Calculated properties

crystal  symmetry  system  functional  remark  result
CoCu3C6N6  P-31m  on the lattice of CoAg3C6N6  DFT-r2SCAN  doubtful  conduction-band effective mass 2.55 m₀
CNb6  P-31m  -  PBEsol+DMFT  -  calculated bandgap energy 0.00 eV
CrPPt5  P4/mmm  non-spin-polarized  DFT-PBEsol  -  volume 14.6 Å³ per atom
GeN4SnZn2  Pmn21  -  GLLB-SC  -  conduction-band effective mass 0.14 m₀
AlBa2Ni  R3m  same cell size and shape as Ba2IrAl  SOGGA  -  density of electronic states g(E) within roughly 0.2 eV on either side of the Fermi level 1.058 states/eV per atom; mean Fermi velocity ⟨vF⟩ 2.969 10⁵ m/s
C3GeSn8  P3m1  -  DFT-r2SCAN  -  density of electronic states g(E) within roughly 0.4 eV on either side of the Fermi level 0.391 states/eV per atom
ordered W1.5Mo1.5Pt  P-4m2  +2.4% (001) biaxial strain  optPBE-vdW  -  volume 16.1 Å³ per atom
Ge2Ni3Pd  P4mm  -  PET-OMat-S (machine-learned potential)  -  G_VRH 32.33 GPa; E_VRH 90.94 GPa; elastic stiffness c11 185.1 GPa; elastic stiffness c12 159.3 GPa; elastic stiffness c13 124.9 GPa; elastic stiffness c33 282.2 GPa
Hg5MgSe6  R3  -  DFT-PBEsol  -  volume 28.5 Å³ per atom
LuInSe2  R3m  -  DFT-r2SCAN  -  ρ 6.724 g cm⁻³; mean nearest-neighbour (NN) spacing 2.926 Å; a-axis length 4.034 Å; lattice parameter c 23.54 Å; ⟨d⟩ from the Lu site to its 6 NNs 2.817 Å
KMoO6Os  P-31m  -  N12  -  density of electronic states g(E) within roughly 0.4 eV on either side of the Fermi level 0.478 states/eV per atom; spin polarisation near the Fermi level 5.78 %; max. atomic spin moment ms 0.221 μ_B
PbHgZnSe3  P3m1  -  DFT-r2SCAN  -  conduction-band effective mass 0.15 m₀
Au5Ta3  P4/mmm  -  SevenNet-0 (machine-learned potential)  -  elastic stiffness c44 39.74 GPa; νH 0.446
Mg2OSc6  Fm-3m  at p = 6 GPa  MS-B86bl  -  density of electronic states g(E) within roughly 0.2 eV on either side of the Fermi level 0.935 states/eV per atom
HfMo2O10Ti  P-1  uniaxially strained by +1.6% along [001]  SevenNet-l3i5 (machine-learned potential)  -  volume 16.6 Å³ per atom
ordered Si0.5Sn0.5  F-43m  +1.5% (111) biaxial strain, out-of-plane dimension fixed  GLLB-SC  -  calculated Eg^dir 0.797 eV
SSe3Te2Zr3  P3m1  -  rev-vdW-DF2  -  density of electronic states g(E) within roughly 0.2 eV on either side of the Fermi level 0.264 states/eV per atom
GaNi9Sc2  P4/mmm  +2.4% (001) biaxial strain, out-of-plane dimension fixed  HSEsol  doubtful: the cells may be in different spin or electronic states, so their differences needn't come from the stated change  magnetization M 0.25 μ_B/atom
Cr4Mo3  C2/m  -  DFT-PBEsol  -  density of electronic states g(E) within roughly 0.2 eV on either side of the Fermi level 0.769 states/eV per atom
NiZn13  C2/m  -  MACE-MPA-0 (machine-learned potential)  -  formation energy -0.07 eV atom⁻¹
Ag2Li  Fd-3m  -  DFT (LDA)  -  volume 18.0 Å³ per atom
CdHfN2  I41/amd  same cell size and shape as ZnHfN2  DFT-PBEsol  -  strong-absorption onset (α = 10 μm⁻¹) 2.966 eV; optical reflectance for 589 nm light 30.15 %; 589 nm refractive index 3.436; extinction coefficient k at 589 nm 0.000; 193 nm refractive index 2.173; extinction coefficient k at 193 nm 1.514
Cd2Al3  P-3m1  -  PET-OMAD-S (machine-learned potential)  -  formation energy 0.27 eV atom⁻¹
Sc2CrAg  P4/mmm  -  PBEsol+SOC  -  density of electronic states g(E) within roughly 0.2 eV on either side of the Fermi level 0.908 states/eV per atom; max. atomic spin moment ms 2.155 μ_B; largest absolute orbital contribution to an atom's magnetic moment 0.012 μ_B